Computed values

Compound  Symmetry  System  Functional  Remark  Result
monoclinic zirconium oxide  P21/c  H–vacancy defect pair (H_i–V_Zr)  hybrid DFT (HSE06)  v_Zr can rearrange into a lower defect  association energy for EF = Ev + Eg/2 (positive if bound) 2.30 eV; association energy for n-type limit, EF = Ec (positive if bound) -0.11 eV
β-gallia  -  diffusion of interstitial S, doubly positive  RPA+ on HSE06's orbitals  this method missed its lab check  activation energy for migration along [0 1 0] 0.85 eV
Cu2Nb8O21  C2/m  (100) slab, Nb-terminated, with 2 O beneath  DFT (r2SCAN)  -  vertical relaxation of surface niobium (negative towards the centre of the slab) 0.05 angstrom
Y4Zr3O12  P-1  Zr on Y's site, site 2i at 0.39 0.7 0.87  r²SCAN with HSE06 band edges  further charges may be stable  zero-phonon line energy E_ZPL for capture of a hole by the defect with charge 0 5.02 eV; relaxation energy for hole capture in charge state 0 0.99 eV; mean energy of the phonons coupled to hole capture by a centre of charge 0 64 meV; Huang–Rhys factor S (lower bound, hole capture, q = 0) 15.5; ΔEb (classical, nonradiative hole capture, q = 0) 4.10 eV; luminescence band maximum for radiative capture of a hole by the defect with charge 0 4.03 eV
CaAlO(BO3)  Ccc2  (010) slab, O-terminated, with Ca beneath  DFT (r2SCAN)  -  energy of filled surface states above the top of the valence band 0.12 eV; mean tensile surface stress (τ11 + τ22)/2 0.1 N/m
AgCuIn2Se4  I-42m  (001) slab, terminated by a half layer of AgCu, with 2 Se beneath  r²SCAN+rVV10  -  average surface energy of the two slab faces 0.53 J m⁻²; mean tensile surface stress averaged over in-plane directions 0.2 N/m
ordered Cd0.75Zn0.25Se  P-43m  substitutional In on the Cd site  DD-RSH-CAM  -  (+/0) thermodynamic transition level above the valence band edge 2.20 eV; donor ionization energy (+/0) 0.02 eV
Cs2Ni3S4  P63/mmc  interstitial Li  r²SCAN+rVV10 with HSE06 band edges  further charges may be stable  unpaired electron number in the q = +1 state 0.00; unpaired electron number in the q = 0 state 1
molybdenite (molybdenum(IV) sulfide)  P63/mmc  Cl–C defect pair (Cl_S–C_S)  hybrid DFT (HSE06)  -  spin magnetic moment in the +1 charge state 0 μB; spin magnetic moment in the 0 charge state 1 μB; spin magnetic moment in the -1 charge state 0 μB
ordered Mg0.4Cd0.2Zn0.4Te  I-4m2  substitutional N on the Te site, site 2c at 0 0.5 0.25  hybrid DFT (HSE06)  -  acceptor ionization energy (0/-) 0.12 eV; (0/-) thermodynamic transition level below the conduction band edge 2.21 eV
α-trisilicon tetranitride  -  P interstitial  hybrid DFT (HSE06)  further charges may be stable  PL FWHM (300 K, hole capture, initial charge -1) 0.72 eV
α-quartz silicon(IV) oxide  -  diffusion of interstitial Ca, doubly positive  DFT (r2SCAN)  -  migration barrier Em in the [0 0 1] direction 0.31 eV; upper bound for the barrier height of long-range 3-D migration 1.40 eV